With HSE06, we obtain for C on Al's site next to Y on Al's site in α-Al2O3 in R-3c (in its lowest form at each charge) (remark: the supercell may bias an open shell's anisotropy; a charge isn't stable at this strain; not checked against measurements) a formation energy at +2% (001) biaxial strain relative to the unstrained crystal, q = 0 of -467 meV. Calculations on the C–C complex (C_{Si}–C_{N}) in beta-Si3N4 (lowest-energy configuration for each charge state) with HSE06 (remark: it may have changed its form; not checked against measurements) yield a change in defect formation energy at +2% biaxial strain in the (001) plane for charge state -3, with the Fermi level at the VBM of -384 meV. With HSE06, we obtain for the Ga–B complex (Ga_{i}–B_{Ga}) in gallium nitride (GaN) (lowest-energy configuration for each charge state) (remark: a charge isn't stable at this strain; not checked against measurements) a formation energy at +2% (001) biaxial strain relative to the unstrained crystal, q = 0 of -574 meV. With HSE06, we obtain for substitutional Fe on the Zn site in zinc selenide (ZnSe) (lowest-energy configuration for each charge state) (remark: a doubtful electronic state; it may have changed its form; not checked against measurements) a formation energy at +2% (001) biaxial strain relative to the unstrained crystal, q = 0 of -22 meV. Calculations on Mg on Hf's site next to W on Hf's site in HfZrO4 in Pc (an ordered alloy, in its lowest form at each charge) with HSE06 (remark: the supercell may bias an open shell's anisotropy; it may have changed its form; not checked against measurements) yield a change in defect formation energy at +2% biaxial strain in the (001) plane for charge state -1, with the Fermi level at the VBM of -22 meV.